When Ca2In9Ga in P4/mmm is calculated with DFT (r2SCAN), the lightness in the CIE L*a*b* color space is 94, the CIELAB red-green coordinate a* is 0.00, the b* (CIELAB color) is 2 and the chroma in the CIE L*a*b* colour space is 2.
We ran DFT (r2SCAN) on cubic Ca6Ge2ON in Fm-3m and found that its lightness in the CIE L*a*b* color space is 58, its CIELAB red-green coordinate a* is -4, its b* (CIELAB color) is -7 and its chroma in the CIE L*a*b* colour space is 8.
We ran DFT (r2SCAN) on orthorhombic YPtGe2 in Immm and found that its lightness in the CIE L*a*b* color space is 75, its CIELAB red-green coordinate a* is 0.00, its b* (CIELAB color) is 1 and its chroma in the CIE L*a*b* colour space is 1.
When orthorhombic Cu2AuSi in Pmmm is calculated with DFT (r2SCAN), the lightness in the CIE L*a*b* color space is 87, the CIELAB red-green coordinate a* is 0.00, the b* (CIELAB color) is 7 and the chroma in the CIE L*a*b* colour space is 7.
When orthorhombic Ta12Sn3As in Pmmm is calculated with DFT (r2SCAN), the lightness in the CIE L*a*b* color space is 79, the CIELAB red-green coordinate a* is 0.00, the b* (CIELAB color) is 2 and the chroma in the CIE L*a*b* colour space is 3.
When orthorhombic Hf4PdN2 in Cmcm is calculated with DFT (r2SCAN), the lightness in the CIE L*a*b* color space is 74, the CIELAB red-green coordinate a* is 0.00, the b* (CIELAB color) is 5 and the chroma in the CIE L*a*b* colour space is 5.
We ran DFT (r2SCAN) on rhombohedral NiPt2In4 in R-3m and found that its lightness in the CIE L*a*b* color space is 83, its CIELAB red-green coordinate a* is 0.00, its b* (CIELAB color) is 6 and its chroma in the CIE L*a*b* colour space is 6.
We ran DFT (r2SCAN) on orthorhombic BaAg7Zn5 in Imm2 and found that its lightness in the CIE L*a*b* color space is 90, its CIELAB red-green coordinate a* is 0.00, its b* (CIELAB color) is 4 and its chroma in the CIE L*a*b* colour space is 4.